Simulation summary

compound	space group	case	method	remark	result
Aurivillius-phase strontium bismuth tantalum oxide	Cmc2₁, No. 36	Coᵢ center, growth conditions chosen to minimise the dopant's formation energy, Co chemical potential -0.24 eV referenced to the element	r2SCAN with HSE06 band edges	a lower state may be missing; an unsure finite-size correction; not checked against measurements	formation energy with Fermi level at valence band top (charge +5) -7.49 eV
Mo₂C (molybdenum hemicarbide)	Pbcn, No. 60	vacancy-mediated Cd diffusion, on the Mo site, paired with a V_Mo, axes a < c < b, rich limits from the pure elements or spontaneous vacancy formation, competing phases ignored	RPBE on r2SCAN geometries	the same calculation in r2SCAN missed its lab check; diffusion in real samples may be far faster	activation energy of diffusion with equilibrium vacancies (Mo-rich) 4.96 eV; activation energy of diffusion with equilibrium vacancies (C-rich) 4.69 eV
the reaction Ru(PhEt)(chd)* → Ru(chd)* + PhEt* on Ru(0001) precovered with 7.5 O per nm²	-	1.59 nm² cell, PhEt: ethylbenzene, chd: 1,3-cyclohexadiene	harmonic transition-state theory on RPBE//rev-vdW-DF2	any barrier to entering the layer is left out; may be too fast, as any rise to the separated fragments isn't counted	log10 of the reaction probability per collision from the gas (300 °C, if the layer doesn't block it) -16.5
wurtzite gallium mononitride	P6₃mc, No. 186	B(Ga)–v(Ga) pair, charge -2, C1 symmetry, local vibrational mode: the 2nd highest of 5 found about its light atoms, in a phonon gap	r2SCAN	its lab check passed, but had no case like this; the defect has a further local mode, which wasn't calculated	harmonic wavenumber 480 cm-1; harmonic wavenumber (¹⁰B in place of ¹¹B at the defect's B) 483 cm-1
an N vacancy with added H near the interface of Al2O3 on Al0.25Ga0.75N(0001)	-	1.5 Å into the Al0.25Ga0.75N from interface 1, the Ga face, (0001), of Al0.25Ga0.75N against Al2O3	r2SCAN	one site in one model; includes a wider rearrangement of the stack; not checked against measurements	binding energy (positive if bound) relative to a free H atom (charge 0 before and after) 2.71 eV
bare anatase-phase TiO₂ (101) substrate	-	N atom (bonded to 2 C and Si, and to Ti of the surface; one of 2 alike) of intact adsorbed SiH(NMe2)3, surface concentration Γ = 0.86 nm⁻²	HSE06 ΔSCF on r2SCAN+rVV10 geometries	not checked against measurements; at best metastable, as a reacted form is lower	core-level N 1s binding-energy shift (relative to N bonded to 2 C and Si in gaseous SiH(NMe2)3) 0.92 eV
HfN	Fm-3m	Mo on Hf's site at the coherent twin boundary through the cations on (111)	PBEsol on r2SCAN geometries	not checked against measurements; the reference site may not be converged	segregation energy (on the site nearest the fault plane, negative if bound) 0.340 eV; segregation energy (on the lowest site near the fault, negative if bound) 0.096 eV
a-InGaZnO (In:Ga:Zn = 10:1:1)	-	In atom (neighbours O at 2.05, 2.06, 2.13, 2.24 and 2.25 Å; nearest metal In at 3.10 Å; 3.58 Å from the defect) at an O vacancy (charge +2; the missing O was bonded to 2 In and 1 Ga; nearest metals Ga at 1.3 Å, In at 2.4 Å, In at 2.5 Å, Zn at 2.9 Å and In at 3.3 Å)	r2SCAN	such values missed their lab check, which had only other elements; a learned potential made the glass; includes a lasting rearrangement of the glass	quadrupole coupling C_Q of ¹¹⁵In 282 MHz; field-gradient asymmetry η 0.32